First-principles data

r2SCAN+rVV10 run on Sr6CoAl2Ta3O18 [Immm, No. 71], (011) surface plane, spin-restricted finished: surface energy σ = 1.69 J/m2
r2SCAN+rVV10 run on BaCu2GeSe4 [P3121, No. 152] finished: net spin moment = 0.00 μ_B/atom